Calculated properties

We ran rev-vdW-DF2 on MoONCl2(ad) → MoONCl(ad) + Cl(ad) on β-Mo2N(001) (Mo/N-terminated) (remark: this method puts whole depositions too far uphill) and found that its reaction energy (each species adsorbed separately) is 0.00 eV.
When scission of surface-bound CHCCHC(C)CHC into surface-bound CCHC(C)CHC and CH on Ru(10-11) is calculated with rev-vdW-DF2 (remark: not checked against measurements), the reaction energy (each species adsorbed separately) is -1.00 eV.
We ran RPBE//rev-vdW-DF2 on acac ligand loss from adsorbed Ir(acac)(CO)2 to give Ir(CO)2* and acac* on Ir(111) (acac: acetylacetonate) (remark: this method puts whole depositions too far uphill) and found that its reaction energy (each species adsorbed separately) is 0.48 eV.
When the reaction Al(CH3CH(CH2)CH3)3I* + TiI3* → Al(CH3CH(CH2)CH3)2I* + Ti(CH3CH(CH2)CH3)I3* on Al-terminated γ-TiAl(110) is calculated with r2SCAN+rVV10//rev-vdW-DF2 (remark: this method puts whole depositions too far uphill; the slab's lower magnetic state isn't used), the reaction energy (each species adsorbed separately) is -0.44 eV.
When CHCHCHC* dissociation to CHCHC* + CH* over the Ru/Si-terminated CsCl-type RuSi(110) slab is calculated with r2SCAN+rVV10//rev-vdW-DF2 (remark: not checked against measurements), the reaction energy (each species adsorbed separately) is 0.36 eV.
When the reaction Mg-O + HF → Mg-F + H-O of one molecule with one Mg-O bond in MgSiO3 in the amorphous state (at one 2.02 Å bond picked for a low product, with the attacked Mg bonded to 5 O, and the leaving O to 1 Si and 2 Mg at angles of 91° and 137° to the bond) is calculated with PBE0-D3(BJ) on r2SCAN+rVV10 geometries (remark: the same calculation in r2SCAN+rVV10 missed its lab check on reaction energies; a learned potential made the glass; other bonds change too; the search is unsure in glasses with a metal; counted from a lower form of the glass), the reaction energy (from the free gas and the empty glass, negative if favourable) is -1.61 eV.
When the reaction Si-O + H2O → Si-OH + H-O of one molecule with one Si-O bond in Si4O5N2 in the amorphous state (at one 1.62 Å bond picked as typical, with the attacked Si bonded to 3 O and 1 N, and the leaving O to 2 Si at an angle of 124° to the bond) is calculated with r2SCAN+rVV10 (remark: this method missed its lab check on reaction energies; a learned potential made the glass; the attacked bond doesn't fully break), the reaction energy (from the free gas and the empty glass, negative if favourable) is 1.12 eV.
When the surface reaction RuH(PF3)4_ads → RuH(PF3)3_ads + PF3_ads on RuAl(100), Al termination is calculated with RPBE//rev-vdW-DF2 (remark: this method puts whole depositions too far uphill; an adsorbate has partly split), the reaction energy (each species adsorbed separately) is -1.88 eV.
When the reaction H* + H* → H2(g) (recombinative desorption) at the two atoms of one dimer (Ge-H and Ge-H) on H-covered Si(001)-2×1, with its top three layers of Ge (2.36 nm² cell) is calculated with r2SCAN+rVV10 (remark: not checked against measurements; other bonds change too; the surface rearranged as it relaxed), the reaction energy (to the separated products) is 1.40 eV, the reaction energy (to the adsorbed products, before desorption) is 1.34 eV and the desorption energy of the gaseous product is 0.06 eV.
When the N2(a) → 2 N(a) step on a NiSi2(111) slab with Si termination is calculated with rev-vdW-DF2 (remark: not checked against measurements), the reaction energy (each species adsorbed separately) is 1.18 eV.
When AlCl* and N(CH3)2* formation from Al(N(CH3)2)Cl* on the Al3Sc(111) surface terminated by aluminum and scandium is calculated with r2SCAN+rVV10//rev-vdW-DF2 (remark: this method puts whole depositions too far uphill), the reaction energy (each species adsorbed separately) is 0.31 eV.
We ran optB88-vdW//r2SCAN+rVV10 on the reaction HfCl4 → HfCl3* + Cl* at a full inhibitor layer of butanethiol (bound by BuSH → C4H9S* + H*; 4.4 per nm²), less one molecule per cell, on unpassivated (010)-oriented NiSi (Pnma axes, with b the smallest lattice constant) (1.13 nm² cell) (remark: not checked against measurements; other bonds change too; the reference layer relaxed to a lower form; the slab has a lower form) and found that its reaction energy (from the separated reactants to the adsorbed products) is -0.74 eV.